Simulation summary

rhombohedral chromium(III) chloride (#148), two-dimensional crystal, 2 layers | RPBE | electron affinity: 4.73 eV
InAlS3(10-10) slab (#148), 5.5 Å film | PBE+D3 | ionization energy: 6.38 eV